Simulation summary

crystal & space group & method & computed band gap [eV] \\
\hline
HfMoWTiO8 & #6 & SCAN & 0.00 \\